Calculated properties

| Formula | Case | Theory | Remark | E<sub>TS</sub> − E(gas-phase reactant) [eV] |
|---|---|---|---|---|
| decomposition of *(CH3)2NNH2 to *N(CH3)2 and *NH2 on CO-modified Ru(0001) (CO coverage 9.8 nm⁻²) | surface cell area 1.02 nm² | optB88-vdW//rev-vdW-DF2 | the same calculation in rev-vdW-DF2 missed its lab check on clean surfaces' barriers; the layer rearranges into a higher form than its reference, and a lower one may exist; any barrier to entering the layer is left out | -0.45 |
| decomposition of surface-bound MoI<sub>4</sub> to surface-bound MoI<sub>3</sub> and I on Mo(110) with 10.7 coadsorbed H atoms per nm² | simulation cell of 1.12 nm² in the surface plane | RPBE//rev-vdW-DF2 | the barrier may be too high, as the path starts above the reactants' lowest state; any barrier to entering the layer is left out | -2.54 |
| reaction Rh(MeCp)(chd)* → Rh(MeCp)* + chd* on Rh(111) precovered with 7.6 O per nm² | 1.57 nm² cell, chd: 1,3-cyclohexadiene | r2SCAN+rVV10//rev-vdW-DF2 | the same calculation in rev-vdW-DF2 missed its lab check on clean surfaces' barriers; the layer has a lower arrangement that the search missed; the search may have missed a lower arrangement of the layer; any barrier to entering the layer is left out; DFT didn't follow the whole path; the slab's lower magnetic state isn't used | -0.66 |
| reaction Ir(cod)(Cp)* → Ir(cyclo[CCHCHCHCH])(cod)* + H* on Ir(211) precovered with 7.7 CO per nm² | 1.82 nm² cell, cod: 1,5-cyclooctadiene | RPBE//rev-vdW-DF2 | the saddle has no imaginary mode on a rigid slab; the barrier may be too low, as DFT didn't follow the whole path; any barrier to entering the layer is left out | 1.86 |